First-principles data

amorphous multicomponent oxide with In, Ga and Zn cations in a mole ratio of 10:1:1, O atom (bonded to 2 In and 1 Ga; 3.35 Å from the defect) at an O vacancy holding one H (charge +1; as H on metal; the missing O was bonded to 2 In and 1 Ga; nearest metals Ga at 2.0 Å, In at 2.3 Å, In at 2.7 Å, Zn at 3.7 Å and Ga at 3.8 Å) by r²SCAN (remark: not checked against measurements; a learned potential made the glass; without the cell's charged background, about 0.2 eV higher per unit of positive charge; with the core hole its sign may differ) -> initial-state O 1s core-level shift (CLS) from the mean O binding energy in the defect-free film 0.15 eV, O 1s BE shift (initial state only, same atom, defective minus pristine) 0.06 eV